DFT results

Formula	Space group	System	Functional	Remark	Result
VWSn	I4/mmm	(101) surface, 9.4 Å film	DFT-PBEsol	-	work function 4.00 eV
Au2In2SnSb	P-4m2	Ge substituting for Sb, 1 in 4	PET-OMAD-S (machine-learned potential)	-	substitution energy 0.10 eV
La2ScAg	P4mm	-	PET-OMAD-S (machine-learned potential)	-	elastic constant C44 6.93 GPa; Poisson's ratio (Hill average) 0.385; longitudinal speed of sound in a polycrystal 2.809 km/s; transverse speed of sound in a polycrystal 1.213 km/s; elastic Debye temperature 136.0 K
Pd13Ni2(0 1 0) surface	P-1	12.6 Å film	DFT-PBEsol	-	surface energy 1.98 J/m²
Ba2CaAu3Sn4	P-4m2	neutral O interstitial, 30-atom cell, from the pure elements	WC	doubtful: it includes the strain energy of another functional's geometry	formation energy -3.15 eV
CaNiN	P42/mmc	C substituting for N, 1 in 8	DFT (LDA)	-	density of states within about 0.4 eV of the Fermi level 0.462 states/eV per atom
IrSbS(1 0 0) surface	Pca21	6.0 Å film	DFT-HSE06	-	ionization energy 5.21 eV
La4Pt	I4/m	neutral Pt vacancy defect, 25-atom cell, Pt-rich	r²SCAN+SOC	doubtful: it includes the strain energy of another functional's geometry	formation energy 2.56 eV
Nb2Co3Al	P63/mmc	-	DFT-PBEsol	-	bulk modulus 224 GPa
CaPdNiAl5	Imm2	-	SevenNet-0 (machine-learned potential)	-	bulk modulus 84 GPa
AgGa3Al	P63mc	(10-10) surface, 7.7 Å film	DFT-r2SCAN	doubtful: it includes the strain energy of another functional's geometry	surface energy 0.65 J/m²
La3Al3Si(0 1 0) surface	Imm2	8.8 Å film	DFT-r2SCAN	-	surface energy 1.19 J/m²